Ag1 Mg6 Rh1 (I4/mmm) by GGA-PBEsol -> formation energy -0.19 eV atom⁻¹
Ga3 In5 Se6 Te2 (P1), Cd-on-In substitution (CdIn) (site 1 of 5), 1 out of 10 by HSE06+D3(BJ) (remark: doubtful: it includes the strain energy of another functional's geometry) -> substitutional energy 0.96 eV
(100) Ag1 Al1 Mg2 S4 surface (I-42m), film 14.2 angstroms in thickness by vdW-DF3-opt2 -> conduction band minimum below the vacuum level 5.01 eV
Ge2 Sc1 (C2/c), Hf-on-Sc substitution (HfSc), 1 out of 10 by r²SCAN -> lattice constant a 3.856 Å, cell length b 15.07 Å, c-axis lattice parameter 3.780 Å, ⟨d⟩ from the doped site to its 10 NNs 2.892 Å, ΔV/V (per-atom volumes) -0.503 %
Ga1 N8 Sc1 Y6 (R-3m), neutral Li at an interstitial site (Li_i), 48-site supercell, all Δμ = 0 relative to the elemental phases by HSE (remark: doubtful: it includes the strain energy of another functional's geometry) -> defect formation energy 1.66 eV
Cs3TaS2Se2 (Fmm2) by r²SCAN -> formation energy -1.44 eV atom⁻¹
Al7 As5 N2 (Cm), Si-on-Al substitution (SiAl) (site 4 of 4), 1 out of 14 by GGA-PBEsol (remark: doubtful: it relaxed to a cell whose proportions differ from the given one's by over 8%) -> substitutional energy 0.75 eV
ordered In0.25Al0.75Sb (Cm) by GGA-PBEsol -> lattice constant a 7.621 Å, cell length b 4.420 Å, c-axis lattice parameter 14.52 Å, density ρ 4.634 g/cc, average distance from each atom to its closest neighbor 2.690 Å, average nearest-neighbor distance around In (CN = 4) 2.776 Å